Q: What does r2SCAN meta-GGA give for a neutral K monovacancy in K1 La2 O6 Ta1 [C2/m] (supercell of 40 atoms)?
A: The mean outward displacement of first-shell atoms from the defect site is 0.014 angstrom and the maximum host-atom displacement is 0.416 angstrom.

Task: estimate the r2SCAN meta-GGA result for the (010) surface of In2Ga2N3As [Cm] (8.5 Å film).
Answer: calculated bandgap energy 0.41 eV

Q: What does HSE06 hybrid DFT give for a two-dimensional crystal of H2 Li1 N1?
A: The ionisation energy is 5.24 eV.

Q: What does optPBE-vdW give for the (110) surface of LaYPdCu [F-43m] (5.0 Å film) (remark: doubtful: it includes the strain energy of another functional's geometry)?
A: The E<sub>surf</sub> is 0.89 J/m².

Q: What does DFT (PBEsol) give for the (110) surface of Ti3FeN [Cmcm] (11.4 Å film)?
A: The vacuum work function is 3.16 eV.

Task: estimate the HSE06 hybrid DFT result for Mg3 S2 Te1 [Cm].
Answer: calculated bandgap energy 3.02 eV

Task: estimate the HSE06 hybrid DFT result for the (110) Mg1 Rh1 Sc1 Zn1 surface [F-43m] (4.5 Å thin film).
Answer: calculated bandgap energy 0.00 eV

Task: estimate the DFT (PBEsol) result for K2Li4SbAs [Pmm2].
Answer: calculated density 2.516 g/cm³, mean distance to the closest neighbouring atom 2.812 angstrom, a-axis lattice constant 4.600 angstrom, lattice parameter b 6.775 angstrom, lattice parameter c 6.408 angstrom and As–neighbour distance averaged over the 6 closest atoms 2.645 angstrom